Simulation summary

DFT-HSE06 gives a (100)-oriented YIrSi3 surface (I4mm, #107) (slab thickness = 6.2 Å) (remark: doubtful: it includes the strain energy of another functional's geometry) a surface energy of 1.41 J/m2.
r²SCAN+SOC gives a Pb dopant on an In site in LaZnIn (P6_3mc, #186) (1/8 substitution) (remark: doubtful: it includes the strain energy of another functional's geometry) a substitution energy of 0.02 eV.
DFT-r2SCAN gives Zn2Se3O (Pn-3m) a density of states within about 0.4 eV of the Fermi level of 0.650 states/eV per atom.
PET-OMAD-S (machine-learned potential) predicts that Ag2HgSiSe3Te (Cm, #8) (remark: without LO-TO splitting) has a highest zone-center phonon frequency of 390 cm-1.